Simulation summary

Calculations on Mg2HfO4 (space group C2/m) with r2SCAN yield an average on-site force constant of Mg of 210 N/m, an average on-site force constant of Hf of 366 N/m and an average on-site force constant of O of 219 N/m.
With r2SCAN, we obtain for Ag2CuTaS4 (space group Pmn2_1) an average on-site force constant of Ag of 45 N/m, an average on-site force constant of Cu of 60 N/m, an average on-site force constant of Ta of 382 N/m and an average on-site force constant of S of 150 N/m.
With r2SCAN + SOC, we obtain for electrons in the conduction band of Cu2MgSn3S8 (space group R-3m) (remark: The undoped crystal's own electrons and holes change the coefficient by 10 μV/K or more up to 10¹⁹ per cm³ at 900 K, and the second set's often at heavier doping and lower temperature too. Those values hang on the gap, and on giving electrons and holes the same relaxation time. r2SCAN usually makes a gap too narrow. HSE06 gives these bands a gap of 1.40 eV) a S at carrier concentration 1e+18 cm⁻³ and T = 900 K of -334 μV/K, a S at carrier concentration 1e+19 cm⁻³ and T = 900 K of -427 μV/K, a S at carrier concentration 1e+20 cm⁻³ and T = 900 K of -272 μV/K and a S at carrier concentration 1e+21 cm⁻³ and T = 900 K of -103 μV/K.
Calculations on GaCrS3 (space group Pnma) with r2SCAN yield a highest phonon frequency ω_max of 409 cm^-1, a maximum longitudinal phonon frequency at the Gamma point of 407 cm^-1, a ⟨ωph⟩ of 246 cm^-1, a θD (from mean phonon frequency) of 471 K, a widest phononic band gap of 0 cm^-1 and a ZPVE of 45.7 meV per atom.
With HSE06 + SOC, we obtain for holes in B6P (space group R-3m) a peak relaxation-time-normalized power factor at room temperature of 25 ×10¹⁰ W/(m K² s), a peak relaxation-time-normalized power factor at 600 K of 62 ×10¹⁰ W/(m K² s) and a peak relaxation-time-normalized power factor at 900 K of 97 ×10¹⁰ W/(m K² s).
Calculations on hole carriers in scandium thiophosphate (space group P-1) with r2SCAN + SOC yield a peak relaxation-time-normalized power factor at room temperature of 9.1 ×10¹⁰ W/(m K² s), a peak relaxation-time-normalized power factor at 600 K of 19 ×10¹⁰ W/(m K² s) and a peak relaxation-time-normalized power factor at 900 K of 25 ×10¹⁰ W/(m K² s).
With HSE06 + SOC, we obtain for electrons in the conduction band of BaCuScTe3 (space group Cmcm) a S at carrier concentration 1e+18 cm⁻³ and T = 600 K of -502 μV/K, a S at carrier concentration 1e+19 cm⁻³ and T = 600 K of -316 μV/K, a S at carrier concentration 1e+20 cm⁻³ and T = 600 K of -139 μV/K and a S at carrier concentration 1e+21 cm⁻³ and T = 600 K of -44 μV/K.
With r2SCAN+U, we obtain for MnTi(BO3)2 (space group R-3) (at 300 K) a median mean free path of heat-carrying phonons of 25 nm, a thermal-conductivity-weighted median phonon group velocity of 4.1 km/s and a κ-weighted median phonon relaxation time of 5.2 ps.
Calculations on electrons in the conduction band of indium titanate (space group Pnma) with HSE06 + SOC yield a S at carrier concentration 1e+18 cm⁻³ and T = 300 K of -347 μV/K, a S at carrier concentration 1e+19 cm⁻³ and T = 300 K of -162 μV/K and a S at carrier concentration 1e+20 cm⁻³ and T = 300 K of -48 μV/K.
Calculations on molybdenum(IV) selenide (space group P-6m2) with r2SCAN and r2SCAN+rVV10 (remark: signs depend on the cell's orientation) yield an ionic contribution to the Pockels coefficient r22 of 0.12 pm/V.
Calculations on electrons in the conduction band of ScRhF6 (space group R-3) with PBEsol on HSE06 bands (remark: The power factor isn't converged with the carriers' mesh of wavevectors; At their thermal speed the carriers would travel less than 0.5 nm between collisions, so transport in bands, which the calculation assumes, doesn't hold) yield a drift mobility μd at room temperature of 5.3 cm²/(V s), a weighted mobility (T = 300 K) of 170 cm²/(V s), a carrier diffusion coefficient at room temperature of 0.14 cm²/s, a carrier momentum relaxation time τm at room temperature of 5.5 fs, an acoustic-mode share of the electrical resistance to the nearest 5 per cent of 5 and a conductivity effective mass at room temperature of 1.8 mₑ.
Calculations on D-type erbium pyrosilicate (at 300 K) with r2SCAN yield a 50% thermal conductivity accumulation frequency of 53 cm^-1 and a 90% thermal conductivity accumulation frequency of 161 cm^-1.
With r2SCAN+U, we obtain for FePdSbO6 (space group P-31c) a formation energy relative to the convex hull of 60 meV per atom, a ρ of 6.45 g/cc and an E_form (SOC) of -1.249 eV/atom.
Calculations on CmTeCl (space group P4/nmm) (at 300 K) with r2SCAN+rVV10 yield a phononic part of the thermal conductivity of 3.4 W/(m K), a κL (isotopically pure) of 3.4 W/(m K), a lattice thermal conductivity at a grain size of 100 nm of 2.7 W/(m K), a thermal diffusivity due to phonons of 2.2 mm²/s, an isochoric volumetric heat capacity of 1.52 MJ/(m³ K) and a heat-capacity-weighted anharmonic linewidth (% of frequency) of 2.2.
Calculations on Ce(HCO2)3 (space group R3m) with r2SCAN+U and HSE06 (remark: signs depend on the cell's orientation) yield a piezoelectric charge coefficient d15 of -8.9 pC/N, a piezoelectric charge coefficient d22 of 4.5 pC/N, a piezoelectric charge coefficient d31 of 0.7 pC/N and a piezoelectric charge coefficient d33 of -3.9 pC/N.
With r2SCAN + SOC, we obtain for electrons in half-Heusler ScPtSb (space group F-43m) (remark: The undoped crystal's own electrons and holes change the coefficient by 10 μV/K or more up to 10¹⁸ per cm³ at 600 K and up to 10¹⁹ at 900 K, and the second set's often at heavier doping and lower temperature too. Those values, of which some even have their sign reversed, hang on the gap, and on giving electrons and holes the same relaxation time. HSE06 gives these bands a gap of 0.79 eV) a S at carrier concentration 1e+18 cm⁻³ and T = 900 K of 110 μV/K, a S at carrier concentration 1e+19 cm⁻³ and T = 900 K of -243 μV/K, a S at carrier concentration 1e+20 cm⁻³ and T = 900 K of -370 μV/K and a S at carrier concentration 1e+21 cm⁻³ and T = 900 K of -186 μV/K.